Calculated properties

MACE-MPA-0 (machine-learned potential) gives Te(S) in α-germanium monosulfide (1 in 16) (remark: doubtful: it includes the strain energy of another functional's geometry) a substitutional energy of 0.6 eV.
PBE predicts that the (110) surface of Mg3Zn2O5 (space group I4/mmm) (6.4 Å film) has an IP of 5.1 eV.
revPBE+D3 predicts that the (0001) face of β-silicon nitride (4.4 Å film) has a surface formation energy of 3.2 J m⁻². In the lab, Si3N4 (phase not stated) shows a mean surface energy of 1.8 J/m² (clean powder).
PBE predicts that the (111) face of Mg3Cd (space group Pm-3m) (12.5 Å film) (remark: doubtful: it includes the strain energy of another functional's geometry) has a surface formation energy of 0.5 J m⁻².
LDA predicts that Te(S)^0 (site 1 of 2) in SnSTe (space group P3m1) (24-atom cell, from the pure elements) has a ΔEf of 0.6 eV.
MACE-MPA-0 (machine-learned potential) gives In(Sn) (site 3 of 4) in Au3Cu5Sn8 (space group P2/m) (1 in 16) a substitutional energy of 0.0 eV.
RPBE gives the (110) face of ZrCrRu2 (space group P4/mmm) (4.5 Å film) an electron work function of 3.6 eV.
modified Tersoff (force field) predicts that V(Si)^0 (site 2 of 2) in silicon-XII (under -1% of biaxial strain in the (0001) plane, 32-atom cell, from the pure elements) has a ΔEf of -2.0 eV.
HSE06@PBE gives the (10-11) face of LuInO3 (space group R-3) (9.2 Å film) an electron affinity of 3.1 eV.
PW91 gives the (110) face of zinc-blende aluminum antimonide (6.6 Å film) a calculated electronic band gap of 0.2 eV. Experiment gives bulk AlSb (F-43m) a band gap of 1.6 eV (300 K).
SevenNet-0 (machine-learned potential) gives Ba3HfO5 (space group I4/mcm) a ΔEf of -2.9 eV/atom.
PBE gives V(Be)^0 (site 1 of 10) in Be24HfMn (space group C2/m) (26-atom cell) an average displacement of first-nearest-neighbor atoms away from the defect site of -0.017 angstrom and a largest host-atom relaxation distance of 0.050 angstrom.
LDA predicts that the (010) face of CuGaSSe (space group Cc) (7.7 Å film) has an electron affinity of 4.2 eV.
PBEsol gives the (11-20) face of AlGaO3 (space group R3c) (4.9 Å film) an electron affinity of 4.8 eV.
r²SCAN+D3(BJ) gives the (100) face of TiRuO4 (space group Cmmm) (6.5 Å film) a surface formation energy of 1.1 J m⁻².
rVV10 predicts that a neutral Pb vacancy (site 1 of 2) in PbSnO2 (space group Pmm2) (24-atom cell, from the pure elements) has a ΔEf of 2.9 eV.